First-principles data

When the initial uptake of HfCl4 after the inhibitor pyridine (100 Pa; a layer with a one-molecule gap in each cell wherever it stays) on clean TiN(100) versus amorphous SiO$_{2}$ with a surface OH density of 4.1 per nm² (precursor at 10 Pa) is calculated with transition-state theory on r²SCAN+rVV10 (no better than guessing on published processes) (remark: this method missed its lab check on sticking probabilities; first steps on ideal surfaces, not a film's selectivity; one patch of a glass that a learned potential made; the limits are for a further step that takes 1 s or no time; the slab has a lower form; this approach missed its lab check on selectivity; uptake on TiN(100) may be too high), the lower limit of log10 of the uptake rate on TiN(100) over that on SiO2 (150 °C) is -6.6, the lower limit of log10 of the uptake rate on TiN(100) over that on SiO2 (250 °C) is -8.6, the lower limit of log10 of the uptake rate on TiN(100) over that on SiO2 (350 °C) is -9.9, the upper limit of log10 of the uptake rate on TiN(100) over that on SiO2 (150 °C) is -3.0, the upper limit of log10 of the uptake rate on TiN(100) over that on SiO2 (250 °C) is -3.4 and the upper limit of log10 of the uptake rate on TiN(100) over that on SiO2 (350 °C) is -3.6.
We ran r²SCAN+rVV10 on Si-doped wurtzite Al$_{0.75}$Sc$_{0.25}$N with Si on 6.25% of cation sites and charge-compensating vacancies on 2.08% of cation sites ((0001) film at +3% biaxial strain, one quasi-random Al32Sc12Si3N48 cell) and found that its effective coordination number of Al is 3.9, its mean bond length of Al is 1.919 Å, its effective coordination number of Sc is 4.2, its mean bond length of Sc is 2.110 Å, its effective coordination number of Si is 3.8 and its mean bond length of Si is 1.785 Å.
We ran HSE06 ΔSCF on r²SCAN+rVV10 geometries on a C atom (in C3H9Si; bonded to 3 H and Si; one of 3 alike) of the adsorbed product of the step O-H* + SiMe3(NMe2) → O-SiMe3* + HNMe2 on hydroxylated rutile SnO2(110), with 4.7 terminal OH and 4.7 bridging OH per nm² (coverage 0.78 per nm²) (remark: its lab check passed, but had no case like this; the product may have lower forms) and found that its core-level C 1s binding energy (from the vacuum level of the adsorbate-free surface, calibrated to one measured line) is 288.97 eV.
When a top Al atom (originally bonded to 3 O) carrying 3 HCOO (the surface has 3 H on its O atoms) on bare (0001) face of alpha-phase Al$_{2}$O$_{3}$ (1.37 nm² cell) is calculated with r²SCAN+rVV10, the Bader charge of the Al atom is 2.61 e, the total Bader charge of the ligands is -2.65 e, the outward displacement of the Al atom is 1.14 Å, the length of the Al atom's shortest bond to the surface is 1.87 Å and the number of the Al atom's remaining bonds to the surface is 3.
When the reaction Ti(NH3)F* → Ti(NH2)(HF)* on N/Ti-terminated TiN(100) is calculated with RPBE//rev-vdW-DF2 (remark: only an estimate, as no saddle converged; a reactant or product has no intact minimum), the activation barrier from the adsorbed reactant is 1.67 eV.
We ran LAK on r²SCAN geometries on an H atom (of a hydroxyl; nearest O at 0.973 and 2.60 Å; its O has Zn at 2.07 Å (which has 4 O), Zn at 2.08 Å (4 O), In at 2.30 Å (5 O); H at 1.82 Å) at an O vacancy holding two H (charge +2; as one H on metal and a hydroxyl; the missing O was bonded to 3 In; nearest metals In at 2.1 Å, In at 2.2 Å, In at 2.9 Å, Zn at 3.5 Å and In at 3.6 Å) in a-InZnO (In:Zn = 1:5) (remark: such values missed their lab check, which had only other elements; a learned potential made the glass) and found that its quadrupole coupling C_Q of ²H is 0.278 MHz and its field-gradient asymmetry η is 0.02.
We ran optB88-vdW//rev-vdW-DF2 on the IrCl(CO)$_{3}$* + H* → Ir(CO)$_{3}$* + HCl* step on the (111) surface of Ir (remark: this method puts whole depositions too far uphill) and found that its reaction energy (each species adsorbed separately) is 0.96 eV.
We ran optB88-vdW//r²SCAN+rVV10 on the reaction MoO2Cl2 → MoOCl2* + O* at a full inhibitor layer of acetic acid (bound by AcOH → C2H3O* + O* + ½ H2; 3.9 per nm²) on bare (110) face of molybdenum (1.54 nm² cell) (remark: not checked against measurements; its electronic state is in doubt) and found that its transition-state energy (relative to the separated reactants) is -1.82 eV, its activation barrier (from the adsorbed state) is 0.07 eV and its shift of the transition-state energy by the inhibitor (inhibited less uninhibited surface, each at its best site) is 2.81 eV.
When Pd$_{7}$Se$_{2}$ [P2$_{1}$/c, no. 14] (r2SCAN structure, axes b < a < c) is calculated with PBEsol + Boltzmann transport with a constant mean free path (remark: the same calculation in r2SCAN missed its lab check; the mean Hall coefficient's sign depends on the scattering that is assumed), the ordinary weak-field Hall coefficient at 295 K (negative if electron-like) (averaged over directions) is -1.16 ×10⁻¹⁰ m³/C.
We ran optB88-vdW//r²SCAN+rVV10 on trimethylindium adsorbed on amorphous HfO2 with 6.7 OH per nm² (1.19 nm² cell) (remark: not checked against measurements; one patch of a glass that a learned potential made) and found that its molecular adsorption energy (negative if bound) is -1.16 eV.
When a Sc substitutional on In (ScIn) in bixbyite In$_{2}$O$_{3}$ [Ia$\bar{3}$, no. 206] (charge 0, on the In site with 6 O at 2.13 to 2.23 Å) is calculated with r²SCAN, the Bader charge of O (mean over 4 atoms 2.1 Å from the defect's centre) is -1.31 e, the Bader charge of O (mean over 2 atoms 2.2 Å from the defect's centre) is -1.31 e, the Bader charge of In (mean over 2 atoms 3.3 Å from the defect's centre) is 1.94 e, the Bader charge of In (mean over 4 atoms 3.4 Å from the defect's centre) is 1.93 e, the Bader charge of O (mean over 2 atoms 3.8 Å from the defect's centre) is -1.29 e and the Bader charge of In (one atom 3.8 Å from the defect's centre) is 1.94 e.
When initially bare W(110), after adsorbing 3.5 H per nm² (0.85 nm² cell) is calculated with r²SCAN+rVV10 (remark: from a provisional projection), the mean H-W ICOHP (added H bonded to 3 W) is -1.68 eV and the mean H-W bond order ICOBI (added H bonded to 3 W) is 0.22.